Calculated properties

formula & space group & functional & remark & m$_e$* [m₀] \\
\hline
Na$_3$TeO$_4$Cl & #215 & DFT-r2SCAN & doubtful: two programs disagree under PBEsol & 0.56 \\
AlInCuLiTe$_2$S$_2$ & #1 & vdW-DF2 & - & 0.17 \\
Zn$_3$S$_2$Te & #44 & DFT-r2SCAN & - & 0.16 \\
ordered ZnS$_{0.5}$Se$_{0.25}$Te$_{0.25}$ & #8 & DFT-PBEsol & - & 0.13 \\
In3P2As & I-4m2 & SCAN+rVV10 & - & 0.04 \\
Sc$_2$SSe$_2$ & #71 & TASK & - & 0.51 \\
GaCdCuS$_3$ & #8 & HLE16 & - & 0.27 \\
Zr$_3$Si$_3$N$_8$ & #166 & TASK & - & 0.52 \\
Mg$_4$KSb$_3$ & #166 & DFT-r2SCAN & - & 0.30 \\
ordered K$_{0.5}$Na$_{0.5}$SnCl$_3$ & #146 & DFT-PBEsol & - & 0.77 \\
RbCsHCl & #160 & TPSS & - & 0.53 \\
ordered PtI$_{0.5}$Br$_{1.5}$ & #1 & r2SCAN+SOC & - & 1.30 \\